Simulation summary

| Crystal | Symmetry | System | Method | Remark | Result |
|---|---|---|---|---|---|
| wurtzite GaN | P63mc, hexagonal | defect pair of a Mn-on-Ga substitution and a vacancy on the Ga sublattice, charge +2, spin 5/2, about Cs symmetry, nucleus: Ga with 4 N at 1.93 to 1.95 Å, 6.11 Å from the atom with the most spin, mean of 2 alike | PBEsol on HSE06 geometries | a state with opposed spins is lower; the ground state is unsure; not a gapped ground state in this method | C_Q(⁶⁹Ga) 10.9 MHz; net unpaired spin inside the atomic Voronoi polyhedron -0.001 electrons |
| β-Ga2O3 | - | Li-on-Ga substitution, charge 0, spin 1, on the Ga site with 4 O at a mean 1.84 Å, about C1 symmetry, nucleus: Ga with 4 O at 1.82 to 1.89 Å, 3.54 Å from the atom with the most spin | DFT-HSE06 | - | C_Q(⁶⁹Ga) -24.3 MHz; electric field gradient asymmetry parameter 0.86; net unpaired spin inside the atomic Voronoi polyhedron -0.006 electrons; net s-electron spin within the atom's projector augmented-wave sphere -0.005 electrons; site-projected net spin of p character (PAW sphere) -0.010 electrons; atomic d spin population ρ_d (PAW sphere) 0.005 electrons |